DFT results

At the r²SCAN level, NaSrCrH<sub>6</sub> (sodium strontium chromium hydride) [#216] shows an E<sub>form</sub> of -0.39 eV per atom.